Computed values

Q: What does HISS give for a Si dangling bond (backed by two Si and one Ge) with added Cl near the interface of HfO2/SiO2 on Si0.75Ge0.25(001) strained to Si (Si0.75Ge0.25 side, 0.5 Å from interface 1, i.e. the upper (001) face of Si0.75Ge0.25 meeting SiO2) (remark: one site in one model; shallow levels aren't counted; a lower structure may be missing)?
A: The stable charge state across the Si0.75Ge0.25 band gap is 0.00 e.

Task: estimate the HISS result for a Si dangling bond (backed by two O and one Si) with added Cl near the interface of SiO2 on Si0.75Ge0.25(110) strained to Si (1.4 Å into the amorphous SiO2 from interface 1) (remark: one site in one model; shallow levels aren't counted; a lower structure may be missing).
Answer: stable charge state across the Si0.75Ge0.25 band gap 0.00 e